When tetragonal GeS2 [No. 122] (+1% (100) biaxial strain) is calculated with DFT-HSE06, the unit cell dimension c is 9.103 Å, the D_calc is 3.022 g cm⁻³, the mean nearest-neighbor separation is 2.228 Å, the min. Ge–1NN distance is 2.227 Å, the longest center-to-vertex distance in the Ge coordination polyhedron is 2.230 Å and the relative change in the (100) interplanar spacing is -0.479 %. As measured, unstrained GeS2 (II, I-42d) has a = 5.48, c = 9.14 Å. As measured, unstrained GeS2 (orthorhombic, Fdd2) has a density of 2.94 g/cm³ (287 K).
When tetragonal Mg2SnS4 [No. 121] (+1.2% (100) biaxial strain) is calculated with DFT-HSE06, the unit cell dimension c is 10.64 Å, the D_calc is 2.720 g cm⁻³, the mean nearest-neighbor separation is 2.414 Å, the min. S–1NN distance is 2.394 Å, the longest center-to-vertex distance in the S coordination polyhedron is 2.462 Å and the relative change in the (100) interplanar spacing is -1.476 %. As measured, unstrained Mg2SnS4 (orthorhombic, Pnma) has a density of 3.237 g/cm³ (single crystal, calculated from X-ray cell).
When rhombohedral MgGeN2 [No. 166] (-0.5% [1-100] uniaxial strain) is calculated with DFT-HSE06, the unit cell dimension c is 14.86 Å, the D_calc is 5.578 g cm⁻³, the mean nearest-neighbor separation is 2.058 Å, the min. Ge–1NN distance is 2.016 Å, the longest center-to-vertex distance in the Ge coordination polyhedron is 2.028 Å and the strain averaged over the two transverse directions is 0.095 %. In experiments on unstrained MgGeN2 (Pna21), the density is 4.41 g/cm³ (X-ray density, X-ray powder diffraction).
When InGa7Te2Se6 [P3m1] (+2.4% biaxial strain in the (0001) plane) is calculated with HSE06+D3 (remark: doubtful: the cell may not be fully relaxed), the unit cell dimension c is 32.80 Å, the D_calc is 4.967 g cm⁻³, the mean nearest-neighbor separation is 2.523 Å, the min. Ga–1NN distance is 2.447 Å, the longest center-to-vertex distance in the Ga coordination polyhedron is 2.630 Å and the relative change in the (0001) interplanar spacing is -2.203 %.